Simulation summary

Compound; System; Method; Height of the nitrogen atom over the uppermost atoms of the pristine surface [Å]; Distance between N and the closest Si atom [Å]; Distance between N and the closest Ti atom [Å]; Bader charge on N [e]
the transition state for diffusion of N into the Si/Ti-terminated C54-TiSi2(131) surface; axes a < b < c, 1.4 N atoms/nm², between its most stable site up to 2.15 Å deep and that 2.15 to 4.3 Å deep; rev-vdW-DF2; -3.29; 1.87; 1.91; -1.81